DFT results

CrTc<sub>2</sub>C<sub>2</sub> (No. 194), (10-11) surface plane, non-spin-polarized by GGA-PBEsol → workfunction 4.92 eV
La<sub>2</sub>Dy<sub>3</sub>Ge<sub>4</sub> (No. 14) by phonons alone in r²SCAN, at 300 K → electron mean free path λ at 300 K (r2SCAN) 1.9 nm
Ga (P42/mnm) by r²SCAN, from the optical spectrum → Drude plasma frequency 8.21 eV
Al2Si2O7 (C2/c) by r²SCAN → E<sub>f</sub> -3.15 eV atom⁻¹ [experiment: Al2Si2O7 (metakaolinite): formation enthalpy = -792.7 kcal/mol (298 K)]
V<sub>6</sub>CoGa (No. 115) by r²SCAN → average volume per atom 12.8 Å3/atom
KLaW2O8 (I-4) by r²SCAN → low-frequency dielectric constant 10.8
Ni<sub>12</sub>Be<sub>7</sub> (No. 148) by r²SCAN → E<sub>f</sub> -0.19 eV atom⁻¹
MgHgTe<sub>2</sub> (No. 160) by r²SCAN+rVV10 → κ<sub>L</sub> along the highest-κ direction at 300 K (r2SCAN, BTE) 1.77 W m⁻¹ K⁻¹
PtBi3 (Im-3) by r²SCAN+rVV10 → E<sub>f</sub> -0.15 eV atom⁻¹
SrHoNiH<sub>5</sub> (No. 11) by r²SCAN → bulk modulus B<sub>0</sub> 62 GPa
MgAl2TiO6 (R3) by r²SCAN+U → modulus of rigidity 122 GPa, tensile modulus 307 GPa
BP (No. 186), (20-21) surface plane by r²SCAN+rVV10 (remark: may be polar) → γ<sub>surf</sub> 2.47 J/m²